BaCo$_2$CO [Fmmm] by GGA-PBE => calculated bandgap 0.0 eV
gold, biaxially strained by -0.8% in the (001) plane by LDA => calculated bandgap 0.0 eV [experiment: unstrained Au (Fm-3m): band gap 0 eV (a metal, no gap)]
FeSeS [Pmn2$_1$], biaxially strained by -1.2% in the (100) plane by GW (G0W0@PBEsol) => calculated bandgap 0.8 eV
Mg$_2$SnSiO$_6$ [R3], uniaxial ε_[0001] = +3%, ε$_⊥$ = 0 by GGA-PBEsol => calculated bandgap 3.4 eV
Ga$_2$PAs [P3m1], P3m1 chemical order, 17% hetero-pairs by LDA => calculated bandgap 0.9 eV [experiment: GaP0.5As0.5 (alloy, F-43m): band gap 2.05 eV]
Mn3PtN [R-3m], at 8 GPa by LDA => calculated bandgap 0.0 eV
Ni2ZnGe [Fm-3m], at 3 GPa by GGA-PBE => calculated bandgap 0.0 eV
yttrium orthochromite [Pnma], FM state by HSE06 => calculated bandgap 4.0 eV